Q: What does MPB, on r2SCAN with the gap of HSE06 give for Zn3Se2S (Cc)?
A: The least pitch of two waveguides at 532 nm is 590 nm.

Q: What does MPB, on r2SCAN with the gap of HSE06 give for YLa3O6 (Ia-3)?
A: The least pitch of two waveguides at 532 nm is 1027 nm.

Q: What does MPB, on r2SCAN with the gap of G₀W₀@r2SCAN give for Mg2SrAs2 (P-3m1) (gap: G0W0, wavelength: 532, height: 106)?
A: The least pitch of two waveguides at 532 nm is 463 nm.

Q: What does MPB, on r2SCAN with the gap of HSE06 give for Ga2MgGeN4 (I-42m)?
A: The least pitch of two waveguides at 532 nm is 757 nm.

Task: estimate the MPB, on r2SCAN with the gap of HSE06 result for orthorhombic lanthanum lutetium oxide.
Answer: least pitch of two waveguides at 532 nm 954 nm

Q: What does MPB, on r2SCAN with the gap of HSE06 give for ordered MgSe0.2S0.8 (R-3m)?
A: The least pitch of two waveguides at 532 nm is 693 nm.